matlockite-type BaBrF in P4/nmm; r²SCAN+rVV10; change of the mean refractive index with pressure 10.64 10⁻³ per GPa; largest stress-optic coefficient 9.62 per TPa; largest acousto-optic figure of merit for longitudinal sound 8.32 10⁻¹⁵ s³/kg; largest Brillouin figure n⁷p²/ρv 122 10⁻⁹ m² s/kg